Calculated properties

tetragonal BaMgSiSn2 in I-4m2 | HSE06 | average DOS within approximately ±0.2 eV of the Fermi level 0.292 states/eV per atom | G_Hill 12.03 GPa | modulus of elasticity (Hill average) 32.94 GPa | elastic tensor component C11 69.51 GPa | elastic tensor component C12 18.58 GPa | elastic tensor component C13 36.01 GPa
TaVMoRu in P4mm | LDA | average DOS within approximately ±0.2 eV of the Fermi level 0.484 states/eV per atom | Fermi velocity averaged over the Fermi surface 3.755 10⁵ m/s
Cu3Au-type PtCu3 | PBEsol | average DOS within approximately ±0.2 eV of the Fermi level 0.488 states/eV per atom | Fermi velocity averaged over the Fermi surface 5.543 10⁵ m/s | G_Hill 64.71 GPa | modulus of elasticity (Hill average) 175.1 GPa | elastic tensor component C11 245.4 GPa | elastic tensor component C12 175.3 GPa
WP in I41md | HSE06 | average DOS within approximately ±0.2 eV of the Fermi level 0.416 states/eV per atom | Fermi velocity averaged over the Fermi surface 5.795 10⁵ m/s
orthorhombic HfNb2Mo3 in Cmmm, in the unit cell of TaNb2Mo3 | LDA | average DOS within approximately ±0.2 eV of the Fermi level 0.888 states/eV per atom
CaAg3Ga2 in Cmmm, +1% biaxial strain in the (001) plane | MS2 | average DOS within approximately ±0.2 eV of the Fermi level 0.346 states/eV per atom
trigonal LaRhBiO6 in P312 | OFR2 | average DOS within approximately ±0.2 eV of the Fermi level 0.461 states/eV per atom | electron spin polarization in an energy window around EF -78.28 % | largest on-site spin moment 0.579 Bohr magnetons
tetragonal Pd5Pt in P4/mmm | LDA | average DOS within approximately ±0.2 eV of the Fermi level 2.145 states/eV per atom
cubic Nb2MoRu in Fm-3m | rSCAN | average DOS within approximately ±0.2 eV of the Fermi level 0.477 states/eV per atom | Fermi velocity averaged over the Fermi surface 3.867 10⁵ m/s
cubic Pt7Te in Fm-3m | LDA | average DOS within approximately ±0.2 eV of the Fermi level 1.392 states/eV per atom
1T-TaSe2 in P-3m1 | r²SCAN+rVV10 | average DOS within approximately ±0.2 eV of the Fermi level 0.512 states/eV per atom | Fermi velocity averaged over the Fermi surface 5.284 10⁵ m/s
hexagonal ScPd2Zn3 in P6/mmm | HSEsol | average DOS within approximately ±0.2 eV of the Fermi level 0.483 states/eV per atom